Computed values

Crystal, Case, Functional, Remark, Binding energy (positive if bound) relative to interstitial H 7.3 Å into the bixbyite In2O3 (Fermi level at the CBM of bixbyite In2O3) [eV]
O vacancy with one extra H atom near the interface between (001)-oriented bixbyite In₂O₃ and an amorphous Al₂O₃ overlayer, "in the bixbyite In₂O₃ region, d = 2.4 Å from interface 1", HSE06, one site in one model; not checked against measurements, 0.22